Simulation summary

When HfIrO8Ru2 in C2/m is calculated with DFT (PBE), the DOS near E_F (about ±0.4 eV) is 0.647 states/eV per atom.

We ran PET-OMat-S (machine-learned potential) on NTa in P6_3/mmc (-1.5% equibiaxial strain in (0001)) and found that its strain energy is 10.74 meV/atom and its avg. in-plane stress (+ = tension) is -10.91 GPa.

When AlInO3 in R3c is calculated with HSE06@PBE, the theoretical minimum vertical band gap is 3.800 eV.

We ran HSEsol on Al2InN6Sc3 in P3m1 and found that its theoretical minimum vertical band gap is 2.465 eV.

When D023-ZrGa3 in I4/mmm is calculated with PET-OMAD-S (machine-learned potential), the V/N is 17 Å3/atom.

We ran r2SCAN meta-GGA on Cd3Mg4O7 in Imm2 and found that its density ρ is 4.767 g/cm³, its ⟨d_NN⟩ is 2.019 Å, its cell parameter a is 3.342 Å, its cell length b is 23.59 Å, its unit-cell parameter c is 4.830 Å and its mean bond length between the Mg site and its 4 nearest neighbours is 1.978 Å.

When F5P in P6_3/mmc is calculated with rev-vdW-DF2, the conduction-band effective mass is 0.72 m0.

We ran rev-vdW-DF2 on AuIrMo6 in Pm-3 (+3% equibiaxial strain in (110)) and found that its DOS near E_F (about ±0.2 eV) is 1.032 states/eV per atom.